DFT results

Calculations on a 2D sheet of GeSSe (P2/m) (2 layers) with DFT (r2SCAN) yield an E_vac − E_CBM of 5.84 eV.
Calculations on the (100) surface of GeSiO4 (P21) (13.2 Å film) with optB86b-vdW yield an E_vac − E_CBM of 6.01 eV.
Calculations on the (010) Zn3MgO4 surface (Amm2) (11.7 Å film) with AM05 yield an E_vac − E_CBM of 5.18 eV.
Calculations on the (100) hafnia surface (P4_2/nmc) (3.6 Å film) with DFT (PBE) yield an E_vac − E_CBM of 2.17 eV. Experiment gives HfO2 (phase not stated) an electron affinity of 2.7 eV.
Calculations on the (110) SnPbTe2 surface (P4/mmm) (9.6 Å film) with DFT (LDA) yield an E_vac − E_CBM of 4.13 eV.
Calculations on the (110) magnesium oxide surface (14.9 Å film) with HSE06@PBE yield an E_vac − E_CBM of 2.25 eV. Experiment gives MgO (Fm-3m) an electron affinity of 0.85 eV.
Calculations on a 2D sheet of arsenic selenide with HSE06@PBE yield an E_vac − E_CBM of 3.48 eV.
With rSCAN, we obtain for a 2D sheet of MoWSe4 (C2/m) (2 layers) an E_vac − E_CBM of 3.94 eV.
Calculations on the (100) surface of Al5PAs4 (I-4m2) (4.0 Å film) with hybrid DFT (HSE06) yield an E_vac − E_CBM of 3.44 eV.
Calculations on a sheet of 1T-HfSe2 (P-3m1) (1 layer) with r2SCAN+rVV10 yield an E_vac − E_CBM of 4.98 eV.
Calculations on the (100) CuKS2 surface (Cmcm) (13.5 Å film) with DFT (PBEsol) yield an E_vac − E_CBM of 4.40 eV.
Calculations on a 2D sheet of 1T-SnSSe (1 layer) with DFT (LDA) (remark: doubtful) yield an E_vac − E_CBM of 5.93 eV.
Calculations on the (100) TiWO4 surface (Imm2) (4.0 Å film) with DFT (PBE) yield an E_vac − E_CBM of 4.08 eV.
Calculations on the (100) monoclinic aluminum niobate surface (C2/m) (17.4 Å film) with HSE06@PBE yield an E_vac − E_CBM of 3.71 eV.
With DFT (PBE), we obtain for the (11-20) Al3GaPAs3 surface (R3m) (6.0 Å film) an E_vac − E_CBM of 4.97 eV.
Calculations on the (001) zinc tungstate surface (P2/c) (10.0 Å film) with DFT (PBE) yield an E_vac − E_CBM of 4.52 eV.
With DFT (PBEsol), we obtain for a 2D sheet of Bi4Te3S3 an E_vac − E_CBM of 5.11 eV.
Calculations on a (0001)-oriented surface of quartz (silica) (P3_221) (11.0 Å film) with r2SCAN+D4 yield an E_vac − E_CBM of 4.51 eV. In the lab, SiO2 (amorphous) shows an electron affinity of 0.9 eV (298 K).
Calculations on a sheet of W2S3Se (Cm) (1 layer) with PBE+D3(BJ) (remark: doubtful) yield an E_vac − E_CBM of 3.87 eV.
With hybrid DFT (HSE06), we obtain for the (11-20) BeZrSi surface (P6_3/mmc) (7.4 Å film) (remark: doubtful: the k-points may have missed a band edge, or a crossing of bands) an E_vac − E_CBM of 4.34 eV.
Calculations on the (010) K3Rb2Cl5 surface (C2/m) (8.0 Å film) with PBE0@PBE yield an E_vac − E_CBM of 0.70 eV.
Calculations on the (100) BiSi2TaO8 surface (I-4m2) (10.3 Å film) with HSE06@PBE yield an E_vac − E_CBM of 3.61 eV.
With PBEsol+D3(BJ), we obtain for the (111) cubic strontium fluoride surface (16.6 Å film) an E_vac − E_CBM of 0.61 eV.
Calculations on the (10-10) hexagonal cesium cadmium bromide surface (20.5 Å film) with TPSS yield an E_vac − E_CBM of 2.64 eV.
Calculations on the (10-10) 2H-aluminum phosphide surface (16.7 Å film) with hybrid DFT (HSE06) yield an E_vac − E_CBM of 3.62 eV.
Calculations on the (110) surface of rock-salt BaS (Fm-3m) (6.7 Å film) with DFT (PBE) yield an E_vac − E_CBM of 2.21 eV. In experiments on BaS (cubic, Fm-3m), the electron affinity is 0.84 eV (800 K).
Calculations on the (11-20) AlGa2In2Sb5 surface (R3m) (9.0 Å film) with DFT (PBEsol) yield an E_vac − E_CBM of 3.96 eV.
With DFT (PBE), we obtain for the (11-20) surface of CdZn3S2Se2 (P3m1) (6.0 Å film) an E_vac − E_CBM of 3.86 eV.
With DFT (PBE), we obtain for the (110) surface of rutile TiO2 (P42/mnm) (9.9 Å film) an E_vac − E_CBM of 5.99 eV. In the lab, TiO2 (rutile, P42/mnm) shows an electron affinity of 4 eV (single crystal, derived from Au barrier height, assuming effective mass 9 m0, Au Schottky barrier).
With optB86b-vdW, we obtain for a 2D sheet of BiSbSe2Te (R3m) (3 layers) an E_vac − E_CBM of 4.95 eV.
Calculations on the (010) PdSeS surface (Pca2_1) (11.4 Å film) with hybrid DFT (HSE06) (remark: doubtful: the step to a band edge, which was taken from another method's bands, may not hold here) yield an E_vac − E_CBM of 5.20 eV.
Calculations on the (11-20) AlGaP2 surface (P3m1) (5.8 Å film) with DFT (PBE) yield an E_vac − E_CBM of 4.51 eV.